DFT results

orthorhombic ordered In0.5Al0.5N (Pna21) | DFT-r2SCAN (remark: doubtful: it includes the strain energy of another functional's geometry) | ΔE (vs. P3m1 phase) -120.5 meV/atom
SiGe (P63/mmc) | DFT-PBE (remark: doubtful: it includes the strain energy of another functional's geometry) | ΔE (vs. P3m1 phase) 324.6 meV/atom
cubic ordered Sn0.5Ge0.5 (F-43m) | r2SCAN+D3(BJ) (remark: doubtful: it includes the strain energy of another functional's geometry) | ΔE (vs. P3m1 phase) -65.86 meV/atom
4H-SiC (P63mc) | DFT-PBEsol | ΔE (vs. P3m1 phase) -0.49 meV/atom